Calculated properties

formula; system; functional; remark; shortest Hf-O bond distance [Å]; longest Hf-O bond distance [Å]; Hf–O(ads) bond length [Å]
hydroxylated (-111) surface of monoclinic HfO2 with 2.3 terminal and 2.3 bridging OH groups per nm²; "surface Hf atom (bonded to 6 O, and to O of the adsorbate; 1.8 Å below the adsorbate-free surface's top heavy atom; one of 2 alike) beside the adsorbed product of the step O-Hf(OtBu)3* + H2O → O-Hf(OH)(OtBu)2* + tBuOH (earlier: Hf(OtBu)4 binds at O-H and loses OtBu as tBuOH), coverage = 0.76/nm2"; r²SCAN+rVV10; the product may have lower forms; 2.05; 2.29; 2.22